Calculated properties

low-density amorphous InGaZnO4 (5.53 g/cm³), In atom (with a share of the trapped electrons; neighbours O at 2.14, 2.23 and 2.25 Å; nearest metal Zn at 2.67 Å; 2.87 Å from the defect) at an O vacancy holding one H (charge -1; as H on metal; the missing O was bonded to 1 In, 1 Ga and 1 Zn; nearest metals Zn at 1.8 Å, In at 2.4 Å, Ga at 2.8 Å, In at 2.9 Å and Zn at 3.0 Å) by r2SCAN (remark: such values missed their lab check, which had only other elements; a learned potential made the glass; metals trap two of the electrons, and in HSE06 such forms are almost never as stable as charge +1; includes a lasting rearrangement of the glass) -> QCC C_Q for In-115 -333 MHz, EFG asymmetry parameter η 0.78